Computed values

We ran LAK on PbSi2Ge3 [P3m1, no. 156] and found that its volume is 25.7 Å³/atom. When tetragonal SiS2 [I-42d, no. 122] ((110) plane strained biaxially by -0.8%) is calculated with r2SCAN, the out-of-plane strain normal to (110) is 0.719 %. We ran HSE06 on Sr2Li2HfSe5 [C2/m, no. 12] and found that its average electron effective mass is 0.42 mₑ. We ran PBEsol on GaAlB2N4 [R3m] and found that its signed birefringence (nε − nω) is 0.001. When NaSrBi [F-43m] is calculated with PET-MAD-S 1.6 (machine-learned potential), the longitudinal wave speed cL in a polycrystal is 2.933 km/s, the transverse acoustic velocity vT in polycrystalline form is 1.702 km/s and the Debye temperature from elastic constants is 165.9 K. When ordered Ta0.5Nb0.5WMo4 [P-1, no. 2] ((100) plane strained biaxially by -1.2%) is calculated with r2SCAN, the maximum distance from Ta to its first-shell neighbors is 2.779 Å and the out-of-plane strain normal to (100) is 1.157 %. When Gd2Si2O7 [C2/m] (+1.5% biaxial strain in the (100) plane) is calculated with PBEsol, the largest local magnetic moment (spin contribution) is 6.864 Bohr magnetons, the E_strained − E_unstrained is 3.175 meV per atom and the average in-plane stress (tensile positive) is 2.548 GPa. We ran r2SCAN on MgZnYSi2 [Pmmm] and found that its calculated bandgap energy is 0.00 eV. We ran PBEsol+D3 on In2Sb2TeSe5 [Pm] and found that its average electron effective mass is 0.25 mₑ. When Ca3ZnAl3Ge2 [P-62m, no. 189] is calculated with HSE06, the DOS within ~0.2 eV of EF is 0.266 states/eV per atom. When MoSiC2 [R3m, no. 160] is calculated with PBEsol, the DOS within ~0.2 eV of EF is 0.400 states/eV per atom, the average Fermi velocity is 3.154 10⁵ m/s, the G_VRH is 99.16 GPa, the modulus of elasticity (Hill average) is 259.1 GPa, the elastic tensor component C11 is 389.5 GPa and the elastic tensor component C12 is 155.4 GPa. When K2TlAsF6 [R3, no. 146] is calculated with LDA, the hole conductivity effective mass (directional harmonic mean) is 1.183 mₑ.